Calculated properties

We ran DFT-PBEsol on molybdenum substituted for silicon at the (011) twin boundary in C54-structured TiSi2 (one solute per 1.13 nm² of boundary, lattice parameters ordered a < b < c) (remark: not checked against measurements) and found that its impurity segregation energy at the most favourable site with respect to a substitutional lattice site in bulk TiSi2 (negative = exothermic) is -0.36 eV.
We ran DFT-r2SCAN on S substituting for Ti at the coincidence interface of C54 TiSi2(001) with Si-terminated 3C-SiC(111) (substituting on the most compressed Ti site, one solute atom per 0.59 nm², matched at 3:7 surface cells, rotated by 10.7°, SiC strained by 1.6% and 1%, with a the shortest axis and c the longest) (remark: not checked against measurements; an idealized interface, with no sites tried inside the SiC; the solute relaxes over 1 Å off that site) and found that its solute segregation energy, referenced to a substitutional site in bulk TiSi2 (negative values favour segregation) is -0.71 eV.
When C substituting for Si at the coherent interface of C54 TiSi2(001) with O-terminated α-quartz SiO2(0001) (substituting for Si 1.2 Å from the interface plane, one solute atom per 0.59 nm², matched at 1:1 surface cells, rotated by 0.1°, SiO2 strained by -2.9% and -3.4%, with a the shortest axis and c the longest) is calculated with DFT-r2SCAN (remark: not checked against measurements; an idealized interface, with no sites tried inside the SiO2; the solute relaxes over 1 Å off that site), the solute segregation energy, referenced to a substitutional site in bulk TiSi2 (negative values favour segregation) is -2.96 eV.
We ran RPBE on Ti substituting for Si at the coincidence interface of C54 TiSi2(001) with Ti-terminated TiN(111) (one antisite atom per 1.38 nm², matched at 7:19 surface cells, rotated by 4.2°, TiN strained by -3.1% and -3.6%, with a the shortest axis and c the longest) (remark: not checked against measurements; an idealized interface, with no sites tried inside the TiN; a lower, rearranged form isn't counted; the host has moments that may be an artifact; the interface was relaxed in a higher electronic state) and found that its impurity segregation energy at the most favourable site with respect to a substitutional lattice site in bulk TiSi2 (negative = exothermic) is -0.74 eV.
We ran DFT-r2SCAN on S substituting for Si at the coincidence interface of C54 TiSi2(001) with bcc Ta(110) (substituting for Si 1.1 Å from the interface plane, one solute atom per 1.18 nm², matched at 6:15 surface cells, rotated by 10.7°, Ta strained by 1.6% and 0.2%, with a the shortest axis and c the longest) (remark: not checked against measurements; an idealized interface, with no sites tried inside the Ta) and found that its solute segregation energy, referenced to a substitutional site in bulk TiSi2 (negative values favour segregation) is -0.41 eV.